With transition-state theory on rev-vdW-DF2//r2SCAN+rVV10 (no better than guessing on published processes), we obtain for the initial uptake of tricarbonyl(2,3-dimethylbutadiene)ruthenium with no inhibitor on Si(100)-(2×1), with one Cl on each dimer atom versus methylated amorphous SiO2 (a model of SiOCH), with 2.8 Si-CH3 and 1.4 OH per nm² (precursor at 10 Pa) (remark: this method missed its lab check on sticking probabilities; first steps on ideal surfaces, not a film's selectivity; one patch of a glass that a learned potential made; the limits are for a further step that takes 1 s or no time; the slab may have a lower form; this approach missed its lab check on selectivity; uptake on Cl-terminated Si may be too low; uptake on SiOCH may be too low) a lower bound on log10 of the ratio of the uptake rate on Cl-terminated Si to that on SiOCH at 250 °C of -5.0, a lower bound on log10 of the ratio of the uptake rate on Cl-terminated Si to that on SiOCH at 350 °C of -3.7, an upper bound on log10 of the ratio of the uptake rate on Cl-terminated Si to that on SiOCH at 250 °C of -2.5 and an upper bound on log10 of the ratio of the uptake rate on Cl-terminated Si to that on SiOCH at 350 °C of -1.3.